Simulation summary

HISS predicts that a freestanding sheet of Br2OV (Immm) (3L) has a net spin moment of 0.25 μ_B/atom.
HSE06 gives MoO4Zr(110) surface (I4_1/amd) (7.0 Å thick film) (remark: doubtful: two programs disagree under PBEsol) a net spin moment of 0.33 μ_B/atom.
r2SCAN predicts that FeLiO3(100) surface (Pnna) (9.5 Å thick film) (remark: not the ground state) has a net spin moment of 0.60 μ_B/atom.
PBEsol predicts that In4MnRh5(110) surface (P4/mmm) (4.5 Å thick film) has a net spin moment of 0.40 μ_B/atom.
HSE06 gives Ge3O8V (Immm) a net spin moment of 0.08 μ_B/atom.
HISS predicts that Co6FeMn5(010) surface (Cmmm) (11.9 Å thick film) has a net spin moment of 2.67 μ_B/atom.
HSE06 gives Sr2FeRuO6 (Fm-3m) a net spin moment of 0.80 μ_B/atom.
HSE06 predicts that MoO2(111) surface (Fm-3m) (8.5 Å thick film) (remark: doubtful: two programs disagree under PBEsol) has a net spin moment of 0.67 μ_B/atom.
HSE06 gives the (110) surface of Ta2MnFe (P4/mmm) (8.6 Å film) a net spin moment of 0.63 μ_B/atom.
vdW-DF2 gives half-Heusler MnRhSb(110) surface (8.5 Å thick film) a net spin moment of 1.25 μ_B/atom.
GAM predicts that a (101) film of Sr3Co2O4Cl2 (about 8 Å thick, with Ni for the outermost Co) has a net spin moment of 0.34 μ_B/atom.
MS2 gives TaFeCoGa (F-43m) a net spin moment of 0.25 μ_B/atom.
PBEsol predicts that Co3IrNi(11-20) surface (R3m) (7.7 Å thick film) has a net spin moment of 1.21 μ_B/atom.
r2SCAN predicts that CoRh5 (P-3m1) has a net spin moment of 0.48 μ_B/atom.
PBEsol gives PtPu(001) surface (Cmcm) (8.5 Å thick film) a net spin moment of 2.72 μ_B/atom.
MVS predicts that HgTi(101) surface (P4/mmm) (14.4 Å thick film) (remark: doubtful) has a net spin moment of 0.64 μ_B/atom.